Calculated properties

ordered WSe1.75Te0.25 (No. 156), biaxial ε∥ = -1.2%, (0001) plane | PBE+D3(BJ) | strain-induced change in total energy: 4.217 meV/atom | avg. in-plane stress (+ = tension): -2.824 GPa
GaSbBr6, sheet, +1.5% biaxial strain in its plane | PBE | strain-induced change in total energy: 1.543 meV/atom | mean in-plane 2D stress (positive = tensile): 0.354 N/m
LaLuCO (R3m), -3% uniaxial strain along [0001] | r²SCAN | strain-induced change in total energy: 8.053 meV/atom | uniaxial stress (+ tensile, − compressive): -4.897 GPa
In2GaSb3 (No. 44), +1.6% strain applied along the [010] axis | PBEsol | strain-induced change in total energy: 1.399 meV/atom | uniaxial stress (+ tensile, − compressive): 1.004 GPa
ZrCl4 (No. 13), (010) biaxial strain, ε∥ = +1.5%, ε⊥ = 0 | PBE+D3(BJ) | strain-induced change in total energy: 0.643 meV/atom | avg. in-plane stress (+ = tension): 0.424 GPa
Sr2ZnN2 (I4/mmm), +2% biaxial strain in the (001) plane, other dimensions held | PBEsol | strain-induced change in total energy: 6.290 meV/atom | avg. in-plane stress (+ = tension): 2.852 GPa
Hf2TiS3Se3 (Cm), +0.75% biaxial strain in the (001) plane | rev-vdW-DF2 | strain-induced change in total energy: 1.052 meV/atom | avg. in-plane stress (+ = tension): 1.109 GPa
TaNbVN3 (P-6), -3% biaxial strain in the (0001) plane | PBE | strain-induced change in total energy: 40.52 meV/atom | avg. in-plane stress (+ = tension): -20.18 GPa
WMoSe2Te2 (P3m1), +2.25% shear strain between [11-20] and [0001] | SevenNet-0+D3(BJ) (machine-learned potential) | strain-induced change in total energy: 0.380 meV/atom | tangential stress: 0.233 GPa
MoCrSi2 (No. 4), biaxial ε∥ = -1.6%, (100) plane | CHGNet 0.3.0 (machine-learned potential) | strain-induced change in total energy: 2.465 meV/atom | avg. in-plane stress (+ = tension): -1.918 GPa
TaNb2N3 (No. 8), biaxial ε∥ = -1.6%, (001) plane | PET-OMAD-S (machine-learned potential) | strain-induced change in total energy: 11.16 meV/atom | avg. in-plane stress (+ = tension): -10.71 GPa
HfZrSi2O8 (I-4m2), +4.5% shear strain between [110] and [001] | PBE | strain-induced change in total energy: 7.254 meV/atom | tangential stress: 4.615 GPa
MgZn5Se3Te3 (No. 156), sheared by +3.38% between the [11-20] and [0001] axes | PBE+U | strain-induced change in total energy: 1.665 meV/atom | tangential stress: 0.583 GPa
H4MgZnO4 (No. 12), +1.5% strain applied along the [010] axis | LDA | strain-induced change in total energy: 0.794 meV/atom | uniaxial stress (+ tensile, − compressive): 2.289 GPa
SnSiO4 (P2), +1.6% biaxial strain in the (010) plane | MACE-MPA-0 (machine-learned potential) | strain-induced change in total energy: 1.827 meV/atom | avg. in-plane stress (+ = tension): 1.183 GPa
Na2CaNI (P4/mmm), +3% uniaxial strain along [100], other dimensions held | PBEsol (remark: doubtful: it includes the strain energy of another functional's geometry) | strain-induced change in total energy: 8.573 meV/atom